formula & case & method & remark & C_Q(⁶⁷Zn) [MHz] \\
\hline
amorphous indium gallium zinc oxide with an atomic ratio of In:Ga:Zn = 1:3:6 & Zn atom (bonded to 4 O at 1.90 to 1.99 Å), defect-free, quenched sample 4 & HSE06 on r2SCAN geometries & such values missed their lab check; a learned potential made the glass & -14.3 \\